formula & symmetry & theory & remark & highest zone-center phonon frequency [cm⁻¹] \\
\hline
BiGaO3 & R3c & PET-OMAD-S (machine-learned potential) & without LO-TO splitting & 657 \\
Eu2Au4ZnGaIn2 & C222 & MACE-MPA-0 (machine-learned potential) & without LO-TO splitting & 157 \\